r²SCAN on r²SCAN+rVV10 geometries gives an N atom (in C7H12NOZr; bonded to 2 C and Zr; accepting an H bond from O) of the adsorbed product of the step O-Zr(C5H5)(NMe2)2* + H2O → O-Zr(C5H5)(NMe2)(OH)* + HNMe2 (earlier: ZrCp(NMe2)3 binds at O-H and loses NMe2 as HNMe2) on hydroxylated h-La2O3(0001) with 10.0 OH nm⁻² (adsorbed at a surface density of 0.83 × 10¹⁴ per cm²) (remark: one of several forms of this termination; the surface is metastable, as it has a lower form; the product may have lower forms) a Bader charge of N (ground state) of -1.27 e.

HSE06 on r²SCAN geometries predicts that an O atom (neighbours Zn at 1.94 Å (which has 4 O), Zn at 2.08 Å (4 O), Zn at 2.09 Å (4 O), In at 2.18 Å (5 O); 2.6 Å from the defect) at interstitial H (charge -1; as H on metal; nearest metals Zn at 1.7 Å, Zn at 1.8 Å, Zn at 2.8 Å, Zn at 3.1 Å and In at 3.5 Å) in In-Zn-O in the amorphous phase (In:Zn at. ratio 1:1) (remark: such values missed their lab check; a learned potential made the glass; usually not the lowest form at this charge) has a quadrupole coupling C_Q of ¹⁷O of 3.24 MHz and a field-gradient asymmetry η of 0.74.

harmonic transition-state theory on rev-vdW-DF2 gives the reaction CH4* → CH3* + H* on Ir(100) (remark: this method missed its lab check on barriers) a log10 of the forward rate constant in s⁻¹ (200 °C) of 8.2, a log10 of the forward rate constant in s⁻¹ (300 °C) of 8.6, a log10 of the forward rate constant in s⁻¹ (400 °C) of 9.0, a log10 of the backward rate constant in s⁻¹ (300 °C, per site at unit coverages) of 7.1 and a log10 of the reaction probability per collision from the gas (300 °C) of -2.7.

harmonic transition-state theory on r²SCAN+rVV10//rev-vdW-DF2 gives the dissociation of adsorbed Si3H8 into adsorbed SiH3SiH2 and SiH3 on the Co/Si-terminated CoSi(100) surface bearing 2.6 acetylacetonate (acac) per nm² (1.56 nm² cell, acac: acetylacetonate) (remark: the same calculation in rev-vdW-DF2 missed its lab check on clean surfaces' barriers; the slab's lower magnetic state isn't used) a log10 of the backward rate constant in s⁻¹ (300 °C, per site at unit coverages) of 7.0 and a log10 of the reaction probability per collision from the gas (300 °C, if the layer doesn't block it) of -0.4.